Calculated properties

When bulk BaTa2O6 (orthorhombic) is measured, the band gap is 4.1 eV. We ran DFT (PBEsol) on a barium metatantalate(10-11) slab [P-31m] (10.7 Å film) and found that its calculated band gap is 4.2 eV.

We ran hybrid DFT (HSE06) on a (001)-oriented film of Pt6Ni2Al (about 8 Å thick (on the ordered crystal's own axes), with Ir for the outermost Pt) and found that its mean density of states in a window of roughly ±0.2 eV centred on EF is 0.449 states/eV per atom, its spin polarization near the Fermi level is -16.21 % and its largest single-site spin moment (m_max) is 1.281 μ_B.

We ran WC on Sr2Te3Se3 [Cm] and found that its average volume per atom is 27 A^3/atom.

We ran DFT (PBEsol) on the neutral H interstitial (H_i) in NaMnBi [P4/nmm] (24-atom cell, from the pure elements) and found that its formation enthalpy is 0.4 eV.